Simulation summary

SrGe (Pnma); r2SCAN; nearest neighbours (Ge–Ge) 2.62 Å; nearest neighbours (Sr–Ge) 3.27 Å